At the the study of a defect (r²SCAN, along one configuration coordinate) level, a nickel dopant on a copper site in Cu₃VSe₂S₂ [#35] shows a room-temperature width of the acceptor's emission band of 0.12 eV.